Calculated properties

TlMgSbBr6 (#162) by MS2 (remark: doubtful: it includes the strain energy of another functional's geometry) → relative energy E_rel (reference: P312 ordering) 38.23 meV/atom